The (11-20) surface of SrCa2Mg2Ga2 (space group R-3m) (9.7 Å film) was studied in PBEsol, where its density of states N(E) averaged over approximately EF ± 0.2 eV equals 0.604 states/eV per atom.
Within PBEsol, CuAl2Se4 (space group I-42m) is found to have a density of states N(E) averaged over approximately EF ± 0.2 eV of 0.520 states/eV per atom, a G_Hill of 19.23 GPa, a VRH Young's modulus of 50.14 GPa, an elastic stiffness constant C11 of 59.31 GPa, an elastic stiffness constant C12 of 42.73 GPa and an elastic stiffness constant C13 of 29.06 GPa.
Within HSE06, rhombohedral RuCo6 (space group R-3, #148) is found to have a density of states N(E) averaged over approximately EF ± 0.2 eV of 0.408 states/eV per atom, a degree of spin polarisation around EF of -57.00 % and a highest spin moment of any atom of 2.019 Bohr magnetons.
a tetragonal Ti2Ge(101) slab (space group I4/mcm, #140) (11.7 Å film) was studied in LDA, where its density of states N(E) averaged over approximately EF ± 0.2 eV equals 0.817 states/eV per atom.
Within HLE17, a rhombohedral MnCo3(0001) slab (space group R-3m, #166) (15.8 Å film) is found to have a density of states N(E) averaged over approximately EF ± 0.2 eV of 0.911 states/eV per atom and a degree of spin polarisation around EF of -74.31 %.
Within AM05, a hexagonal Ag5Se(10-10) slab (space group P-62m, #189) (13.1 Å film) (remark: doubtful) is found to have a density of states N(E) averaged over approximately EF ± 0.2 eV of 0.308 states/eV per atom.
Within PBEsol, the (11-20) surface of hcp Ni (space group P63/mmc) (4.9 Å film) (remark: doubtful) is found to have a density of states N(E) averaged over approximately EF ± 0.2 eV of 1.985 states/eV per atom.
a tetragonal MgZr2Pt(110) slab (space group P4mm, #99) (11.7 Å film) was studied in r2SCAN+SOC, where its density of states N(E) averaged over approximately EF ± 0.2 eV equals 0.684 states/eV per atom.
Within r2SCAN+rVV10, a tetragonal RhNi4Al5(110) slab (space group P4/mmm, #123) (8.2 Å film) is found to have a density of states N(E) averaged over approximately EF ± 0.2 eV of 0.512 states/eV per atom.
A (010) film of Nb3MoRu2 (about 13 Å thick ({110} on the underlying cubic axes), with Ni for the outermost Ru) was studied in PBEsol, where its density of states N(E) averaged over approximately EF ± 0.2 eV equals 0.926 states/eV per atom.
Within HSE06, a tetragonal NiCuTe(001) slab (space group P4/nmm, #129) (11.5 Å film) is found to have a density of states N(E) averaged over approximately EF ± 0.2 eV of 0.397 states/eV per atom.
Within PBEsol, a (100) film of AuIn3 (about 10 Å thick, with Sn for the outermost In) is found to have a density of states N(E) averaged over approximately EF ± 0.2 eV of 0.501 states/eV per atom.
Within r2SCAN, the (001) surface of Ti6TaCo5 (space group Immm) (12.6 Å film) (remark: doubtful) is found to have a density of states N(E) averaged over approximately EF ± 0.2 eV of 0.756 states/eV per atom, a degree of spin polarisation around EF of 0.89 % and a highest spin moment of any atom of 1.383 Bohr magnetons.
a tetragonal TiRhCu(110) slab (space group I4mm, #107) (6.7 Å film) was studied in r2SCAN+SOC, where its density of states N(E) averaged over approximately EF ± 0.2 eV equals 0.759 states/eV per atom.
Within r2SCAN+rVV10, monoclinic Nb2CoSi2 (space group C2/m, #12) is found to have a density of states N(E) averaged over approximately EF ± 0.2 eV of 0.489 states/eV per atom.
a tetragonal Fe3Co2Ni(110) slab (space group P4mm, #99) (3.5 Å film) was studied in PBEsol, where its density of states N(E) averaged over approximately EF ± 0.2 eV equals 1.096 states/eV per atom, its degree of spin polarisation around EF equals -66.61 % and its highest spin moment of any atom equals 2.900 Bohr magnetons.